Calculations on orthorhombic CsHgZn3As3 [Pmm2] with PET-MAD-S 1.6 (machine-learned potential) (remark: without LO-TO splitting) yield a highest Γ-point phonon frequency of 206 cm⁻¹.